(010)-oriented magnesium orthogermanate surface (Pnma, orthorhombic), outermost layer half a layer of Mg, subsurface O, from the bulk band edges by DFT-HSE06 -> electron affinity 2.6 eV
(001)-oriented ytterbium tantalate surface (P2/c, monoclinic), outermost layer half a layer of O, subsurface O, YbTa, O and 2 O, from the bulk band edges by DFT-r2SCAN -> electron affinity 6.9 eV
(001)-oriented Ca2AlSbO6 surface (P2_1/c, monoclinic), outermost layer 2 O, subsurface AlSb, from the bulk band edges by DFT-r2SCAN -> electron affinity 2.6 eV
(01-12)-oriented Ba4PtO6 surface (R-3c, rhombohedral), outermost layer half a layer of Ba, subsurface O, from the bulk band edges by DFT-r2SCAN (remark: The ionisation energy lies outside the usual range, so it may be wrong) -> electron affinity -1.1 eV
(001)-oriented CaPdP2O7 surface (Imma, orthorhombic), outermost layer half a layer of Pd, subsurface 2 O, from the bulk band edges by DFT-r2SCAN -> electron affinity 5.4 eV
(11-20)-oriented Ni2GaSbO6 surface (R3, rhombohedral), outermost layer O, subsurface O, O and Ni2GaSb, from the bulk band edges by DFT-HSE06 -> electron affinity 5.3 eV
(001)-oriented CuNiF4 surface (P2_1/c, monoclinic), outermost layer F, subsurface F and CuNi, from the bulk band edges by r2SCAN+U -> electron affinity 5.8 eV
(10-11)-oriented MgBe2N2 surface (P-3m1, trigonal), outermost layer Be, subsurface N, from the bulk band edges by DFT-HSE06 -> electron affinity -0.9 eV
(10-1)-oriented scandium(III) telluride surface (P2_1/m, monoclinic), outermost layer Te, subsurface Te and Sc, from the bulk band edges by DFT-HSE06 -> electron affinity 4.4 eV
(001)-oriented Rb2ZnH4 surface (Pnma, orthorhombic), outermost layer Rb, subsurface 2 H, from the bulk band edges by DFT-HSE06 -> electron affinity -0.4 eV
(11-20)-oriented KCdZn2(BO3)2F surface (P-31c, trigonal), outermost layer O, subsurface O, from the bulk band edges by DFT-r2SCAN -> electron affinity 3.4 eV
(110)-oriented palladium diphosphide surface (C2/c, monoclinic), outermost layer half a layer of P, subsurface Pd, from the bulk band edges by DFT-r2SCAN -> electron affinity 4.2 eV
(01-1)-oriented IrP3O9 surface (P-1, triclinic), outermost layer O, subsurface P, from the bulk band edges by DFT-r2SCAN -> electron affinity 4.8 eV
(01-12)-oriented 3R-silver ferrite surface, outermost layer O, subsurface AgFe, from the bulk band edges by DFT-HSE06 -> electron affinity 3.7 eV
(10-14)-oriented TlTmSe2 surface (R-3m, rhombohedral), outermost layer Se, subsurface TlTm, from the bulk band edges by r2SCAN+rVV10 (remark: 4f levels left out) -> electron affinity 2.9 eV
(110)-oriented inverse spinel nickel indium sulfide surface (Imma, orthorhombic), outermost layer half a layer of In, subsurface S, from the bulk band edges by DFT-r2SCAN -> electron affinity 4.2 eV
Cd4Te3Se (P-43m), (110) surface, ending in Cd2TeSe over Cd, from the bulk band edges by DFT-HSE06 -> electron affinity 4.4 eV
(31-1)-oriented Hf3Sn2S8 surface (C2/m, monoclinic), outermost layer S, subsurface S and Hf, from the bulk band edges by DFT-HSE06 -> electron affinity 4.5 eV
(101)-oriented BaCuSeF surface (P4/nmm, tetragonal), outermost layer Se, subsurface CuF, from the bulk band edges by DFT-HSE06 -> electron affinity 1.9 eV
Gd(NO3)(OH)2 (P21), (10-1) surface, ending in half a plane of O over N (out of NO), O (out of GdO), O, Gd (out of GdO), O (out of NO), H, H, half a plane of O and 2 O, from the bulk band edges by DFT-HSE06 -> electron affinity 3.9 eV
(001)-oriented Sr3Ge2B6O16 surface (P-1, triclinic), outermost layer half a layer of O, subsurface GeO, half a layer of O and BO, from the bulk band edges by DFT-r2SCAN -> electron affinity 5.0 eV
(11-20)-oriented Hg2ZnS3 surface (P3m1, trigonal), outermost layer Hg2ZnS3, subsurface Hg2ZnS3, from the bulk band edges by DFT-r2SCAN -> electron affinity 5.3 eV
(10-10)-oriented FePtSbO6 surface (P-31c, trigonal), outermost layer half a layer of Fe2O4, subsurface PtSbO4, from the bulk band edges by r2SCAN+U -> electron affinity 4.9 eV
(011)-oriented CuAlTeSe surface (I2_12_12_1, orthorhombic), outermost layer Te, subsurface Al, from the bulk band edges by DFT-HSE06 -> electron affinity 3.8 eV
(103)-oriented stannite Ag2CdSnSe4 surface, outermost layer Se, subsurface Sn, from the bulk band edges by DFT-HSE06 -> electron affinity 5.1 eV
(010)-oriented double perovskite calcium orthotellurate surface, outermost layer O, subsurface O and CaO, from the bulk band edges by DFT-r2SCAN -> electron affinity 2.4 eV
C2H8Cl2CuN4 (C2/c), (001) surface, ending in NCl over Cu, from the bulk band edges by r2SCAN+rVV10 -> electron affinity 5.0 eV
Sc2Mo3O12 (Pbcn), (100) surface, ending in O over O and MoO, from the bulk band edges by DFT-HSE06 -> electron affinity 4.2 eV
(10-1)-oriented InAl3N4 surface (Cm, monoclinic), outermost layer InAlN2, subsurface N, from the bulk band edges by DFT-HSE06 -> electron affinity 1.9 eV
(001)-oriented stannite Ag2CdSnS4 surface, outermost layer half a layer of Ag, subsurface 2 S, from the bulk band edges by DFT-HSE06 -> electron affinity 4.5 eV
(100)-oriented In2AlN3 surface (Cmc2_1, orthorhombic), outermost layer In, subsurface N, from the bulk band edges by DFT-HSE06 -> electron affinity 3.8 eV
PbCrO(BO3) (Pnma), (001) surface, ending in Pb over B, 2 O and O, from the bulk band edges by r2SCAN+U -> electron affinity 1.4 eV